Computed values

With DFT-r2SCAN, we obtain for Ti4NiRh3 (P4/mmm) a computed band gap of 0.0 eV.
Calculations on monoclinic NdRbGeS4 (P2_1/m, no. 11) with DFT-HSE06 (remark: 4f levels left out) yield a computed band gap of 3.1 eV.